Simulation summary

Ru5NbSc4 (space group P4/mmm)
functional: r2SCAN
R(450 nm): 47 %
R(550 nm): 48 %
R(633 nm): 50 %
R(650 nm): 52 %

Sn2IrLa (space group Cmcm)
functional: r2SCAN
R(450 nm): 45 %
R(550 nm): 47 %
R(633 nm): 51 %
R(650 nm): 51 %

SnGaAg (space group P4/nmm)
functional: r2SCAN
R(450 nm): 80 %
R(550 nm): 81 %
R(633 nm): 80 %
R(650 nm): 81 %

SnAlBa (space group P63/mmc)
functional: r2SCAN
R(450 nm): 43 %
R(550 nm): 42 %
R(633 nm): 44 %
R(650 nm): 44 %

AlAg2Pd2Sr (space group Cmmm)
functional: r2SCAN
R(450 nm): 56 %
R(550 nm): 62 %
R(633 nm): 66 %
R(650 nm): 64 %

Cu3SbSe4 (space group P-43m)
functional: r2SCAN
R(450 nm): 33 %
R(550 nm): 26 %
R(633 nm): 29 %
R(650 nm): 29 %

Al3NiMg (space group Pnma)
functional: r2SCAN
R(450 nm): 65 %
R(550 nm): 67 %
R(633 nm): 68 %
R(650 nm): 69 %

LiFe6Ge4 (space group R-3m)
functional: r2SCAN
R(450 nm): 51 %
R(550 nm): 51 %
R(633 nm): 53 %
R(650 nm): 54 %

Ca2HfTaN4 (space group P2/m)
functional: r2SCAN
R(450 nm): 25 %
R(550 nm): 14 %
R(633 nm): 8 %
R(650 nm): 7 %

Sr2Pt4ZnSn3 (space group P-4m2)
functional: r2SCAN
R(450 nm): 48 %
R(550 nm): 57 %
R(633 nm): 57 %
R(650 nm): 58 %

HfLa3As4 (space group Cmmm)
functional: r²SCAN+rVV10
R(450 nm): 36 %
R(550 nm): 37 %
R(633 nm): 36 %
R(650 nm): 36 %

Ca2PtZn (space group P4/mmm)
functional: r2SCAN
R(450 nm): 51 %
R(550 nm): 70 %
R(633 nm): 68 %
R(650 nm): 68 %